Calculated properties

* aqueous [LaF5(OH)]³⁻, octahedral, singlet: B3LYP-D4/C-PCM with no outer waters O–H bond length for the most positively charged H 0.964 Å, zero-point energy 38.9 kJ/mol, coordination number of La 6
* quartz (silicon dioxide) [P3221], F-Sn pair (F_{O}–Sn_{Si}), charge 0, spin 1/2, about C1 symmetry, nucleus: F with 1 Si at 1.58 Å, part of the defect, 2.9 Å from the atom with the most spin: DD-PBE0 on HSE06 geometries isotropic ¹⁹F hyperfine coupling constant 2.75 MHz, ¹⁹F dipolar hyperfine coupling T (A∥ = A_iso + 2T) 1.05 MHz, N↑ − N↓ in the atom's Voronoi cell 0.000 electrons
* an O vacancy in amorphous InGaZnO4 of low density (5.53 g/cm³), 168-atom sample no. 7, Fermi level at the conduction band minimum, against ½O2: DD-PBE0 (remark: a learned potential made the glass; not checked against measurements) lowest defect formation energy over all sites, charge state +2 3.33 eV
* La on Al's site in a stack of amorphous Al2O3 between TiN(001) electrodes with 5.2 more O per nm², 8.9 Å from the electrode's outer plane at interface 2, in the amorphous Al2O3, at a site bonded to 4 O, 8.6×10¹³ per cm²: HSE (remark: one site in one model; includes another atom's leaving its site) defect charge q for the Fermi level at that of the electrode 0.00 e, defect-to-electrode electron transfer (Bader charge analysis) 0.06, distance from the La atom to its nearest bonded neighbour, O 2.19 Å, QTAIM atomic charge of La 2.18 e
* zircon-type hafnium orthosilicate, Zn substitutional on Si, with the pure elements as reservoirs: r2SCAN with HSE06 band edges (remark: not checked against measurements) energy of defect formation with the Fermi level at the gap centre 5.85 eV, q minimizing the formation energy E_f(q) at E_F = E_g/2 above the VBM -2 e
* anatase-phase TiO2, (001) film at +2% biaxial strain, space group I41/amd, the ideal anatase cell's axes a ≤ b: r2SCAN+rVV10 (remark: this method missed its lab check; r2SCAN+rVV10 missed a lab check of how strain shifts anatase's soft mode) soft-mode frequency along the a axis 178 cm-1, soft phonon frequency for polarization along b 178 cm-1, soft-mode frequency along the c axis 358 cm-1, soft-mode share of the a-axis lattice permittivity 0.95, b-axis soft-mode contribution normalized to the b-axis ionic dielectric constant 0.95, fraction of the c-axis ionic permittivity due to the soft mode 1
* gas-phase reaction LiCp + H2O → Li(OH) + CpH: CCSD(T)//PBE0-D3(BJ) (remark: not checked against measurements) ΔH(298 K) of reaction 79.0 kJ/mol
* tetragonal P42/nmc phase of ZrO2 with 12.5% Si on cation sites, the dopants filling neighbouring cation planes one after another, planes normal to the polar phase's c axis, stress-free, Zr28Si4O64 cell: HSE (remark: not checked against measurements; the tetragonal cell is distorted, and is tetragonal only on average) short lattice constant of the pseudocubic cell 5.012 Å, intermediate-length cell edge in the pseudocubic setting 5.030 Å, longest pseudocubic lattice parameter 5.235 Å
* gas-phase reaction Ru(acac)2(CO)2 + NH3 → Ru(NH2)(acac)(CO)2 + Hacac, acac: acetylacetonato: transition-state theory on ωB97M-V//PBE0-D3(BJ) (remark: not checked against measurements; the saddle lies below the separated products; a lower saddle may have been missed; the barrier from the reactants' complex may be much higher) log10 of the pseudo-first-order rate coefficient (s⁻¹) at 200 °C under 100 Pa of the co-reactant -8.2, log10 of the pseudo-first-order rate coefficient (s⁻¹) at 300 °C under 100 Pa of the co-reactant -6.3, log10 of the pseudo-first-order rate coefficient (s⁻¹) at 400 °C under 100 Pa of the co-reactant -5.0
* loss of F⁻ from MoF5Cl on gas-phase electron attachment to leave neutral MoF4Cl: r2SCAN-D4//ωB97X-D3(BJ) (remark: not checked against measurements) 0 K thermochemical threshold energy 0.58 eV
* α-GeTe [R3m], interstitial Ti: r2SCAN+rVV10 r_min(Ti–Te), charge state q = +4 2.63 Å, r_min(Ti–Te), charge state q = +3 2.68 Å
* MnP-type palladium monosilicide, r2SCAN structure, axes b < a < c: HSE06 + Boltzmann transport with a constant relaxation time (remark: the same calculation in r2SCAN missed its lab check on Hall coefficients for a constant mean free path) low-field ordinary Hall constant at 295 K for a field applied along the a direction (positive if hole-like) 0.197 ×10⁻¹⁰ m³/C, normal Hall coefficient at 295 K (low field along b, negative for n-type conduction) -3.00 ×10⁻¹⁰ m³/C, ordinary part of the weak-field Hall coefficient at 295 K for H//c (R_H < 0 if electron-like) 0.413 ×10⁻¹⁰ m³/C, orientationally averaged weak-field ordinary Hall coefficient at 295 K -0.797 ×10⁻¹⁰ m³/C
* acid–base equilibrium [In(H2PO4)(H2O)5]²⁺ ⇌ H⁺ + [In(HPO4)(H2O)5]⁺ in aqueous medium, ligand, in any protonation state: phosphate: ωB97M-V/SMD//B3LYP-D4 with 12 explicit outer waters plus a DLPNO-CCSD(T) correction found without them (remark: the same calculation in ωB97M-V/SMD missed its lab check; the method's mean absolute error on like measurements is 1.9 log units) dissociation constant (pKa, 25 °C) 1.3
* NH2/NH-terminated amorphous Si3N4 (4.3 NH2/nm², 4.3 NH/nm²), reaction N-H* + SiHCl3 → N-SiCl3* + H2, 1.16 nm² cell: rev-vdW-DF2//r2SCAN+rVV10 (remark: r2SCAN+rVV10 missed its lab check on barriers; its edge-sharing tetrahedra may be unusually reactive; one patch of a glass that a learned potential made; other bonds change too; the slab has a lower form) transition-state energy relative to the separated reactants 0.07 eV
* hydroxylated β-Ga2O3(010), with 5.8 terminal OH and 5.8 bridging OH per nm², after replacing 11.6 OH per nm² by F, reaction OH(surface) + 1/2 F2(g) → F(surface) + 1/2 O2(g) + 1/2 H2(g), 1.37 nm² cell: RPBE//r2SCAN+rVV10 (remark: not checked against measurements; a rebuilt layer, which a real surface needn't reach) average ΔE of reaction over the coverage range from zero to the present coverage -0.53 eV
* otherwise H-terminated Si(111), reaction Si2H6(g) → Si2H5* + H* (dissociative adsorption) at two neighbouring top atoms (bare Si and bare Si), 1.15 nm² cell: transition-state theory on RPBE//r2SCAN+rVV10 (remark: r2SCAN+rVV10 missed its lab check on barriers; the saddle may be that of another motion) log10 r (r in s⁻¹ per free site), from the gas phase at 1 Torr and 400 °C -0.1, log10 r (r in s⁻¹ per free site), from the gas phase at 1 Torr and 600 °C 0.4, log10 r (r in s⁻¹ per free site), from the gas phase at 1 Torr and 800 °C 0.8, log10 r (r in s⁻¹ per free site), from the gas phase at 1 Torr and 1000 °C 1.0